Calculated properties

r²SCAN+U run on V9SiO25 (P-1) finished: bulk modulus = 66 GPa
r²SCAN+rVV10 run on AgZnBeAlTe4 (P222) finished: V/N = 27.6 A^3/atom
r²SCANh run on Lu15ScTi7GeO40 (P1) finished: net spin moment = 0.00 μB/atom
r²SCAN run on AgPN2 (I-4m2) finished: V/N = 11.7 A^3/atom